Calculated properties

Sn6C [P-31c] / rev-vdW-DF2 / calculated density: 7.209 g/cc / average nearest-neighbour interatomic distance: 2.469 Å / lattice parameter a: 5.940 Å / c-axis length: 10.92 Å / average of the 6 shortest interatomic distances from the C site: 2.469 Å
PbSnS2 [P4mm] / rev-vdW-DF2 / calculated density: 6.360 g/cc / average nearest-neighbour interatomic distance: 2.778 Å / lattice parameter a: 5.002 Å / average of the 4 shortest interatomic distances from the Pb site: 2.858 Å [observed: PbSnS2 (teallite, Pnma): density 6.36 g/cm³ (measured specific gravity)]
Cd2SeTe [R3m] / DFT (r2SCAN) / calculated density: 5.596 g/cc / average nearest-neighbour interatomic distance: 2.704 Å / lattice parameter a: 4.490 Å / c-axis length: 22.00 Å / shortest Cd–X distance (X any atom): 2.655 Å
SrAgSeCl [P4/nmm] / DFT-PBE / calculated density: 5.170 g/cc / average nearest-neighbour interatomic distance: 2.871 Å / lattice parameter a: 4.556 Å / c-axis length: 9.590 Å / average of the 4 shortest interatomic distances from the Cl site: 2.934 Å